Simulation summary

the gas-phase dissociation SnClI3⁺ → SnI3 + Cl⁺
functional: ωB97M-V//ωB97X-D3(BJ)
remark: not checked against measurements
E<sub>diss</sub> at 0 K: 6.99 eV

removal of a neutral OH fragment from SeO<sub>2</sub>(OH)<sub>2</sub>⁺ in vacuum to leave SeO<sub>2</sub>(OH)⁺
functional: ωB97M-V//ωB97X-D3(BJ)
remark: not checked against measurements
E<sub>diss</sub> at 0 K: 1.93 eV

gas-phase cleavage of the parent ion CFBr<sub>2</sub>I⁺ into the fragment ion CBr<sub>2</sub>I⁺ and atomic F
functional: ωB97M-V//ωB97X-D3(BJ)
remark: not checked against measurements
E<sub>diss</sub> at 0 K: 2.43 eV

gas-phase dissociation AlMeI⁺ → AlI⁺ + CH3
functional: ωB97M-V//ωB97X-D3(BJ)
remark: not checked against measurements
E<sub>diss</sub> at 0 K: 3.57 eV